the MgSe/AlSb interface (substrate: GaAs₀.₁₂₅Sb₀.₈₇₅(110)) was studied in HSE06 + SOC (remark: this method failed a lab check: barrier for electrons), where its conduction-band offset (AlSb minus MgSe) equals 0.329 eV.

Within r2SCAN+rVV10 with HSE06 band edges, I-42m Ag2ZnSnS4(001) on F-43m SiGe(110) is found to have a valence-band offset (Ag₂ZnSnS₄ minus SiGe) of -0.286 eV and a conduction-band offset (Ag₂ZnSnS₄ minus SiGe) of 0.0312 eV.

Within DFT-r2SCAN, BaCu2Ge (space group Pmmn) is found to have a G-modulus of 23 GPa and an elastic modulus of 61 GPa.

GaP(110)/MgB₇(001) was studied in r2SCAN+rVV10 with HSE06 band edges, where its valence-band offset (GaP minus MgB₇) equals 0.324 eV and its conduction-band offset (GaP minus MgB₇) equals 0.384 eV.

Cmcm HfTe5(010) on P-1 Bi4O7(010) was studied in r2SCAN+rVV10 (remark: this method failed a lab check: work of separation), where its separation work equals 0.243 J/m2.

Within r2SCAN+rVV10 with HSE06 band edges, CsN₃(110)/rhombohedral Al₂O₃(0001) is found to have a valence-band offset (CsN₃ minus Al₂O₃) of 1.10 eV and a conduction-band offset (CsN₃ minus Al₂O₃) of -1.70 eV.

Pb(001) on MgO(001) (rock salt structure) was studied in r2SCAN+rVV10, where its interface spacing equals 3.32 angstrom.

Within r2SCAN+rVV10 with HSE06 band edges, Pt(001) in contact with corundum-type Ga₂O₃(011̄2) is found to have a barrier height Φ_Bn of 1.82 eV. When Pt on Ga2O3 (β) is measured, the Schottky barrier for electrons is 1.04 eV (298 K, Pt/Au contact on bulk crystal).